DFT results

orthorhombic BiCu6SbSe8 [No. 38] by OFR2 (remark: doubtful: it includes the strain energy of another functional's geometry) -> mixing energy relative to Cu3SbSe4 and Cu3BiSe4 in the Pmm2 structure -0.525 meV per atom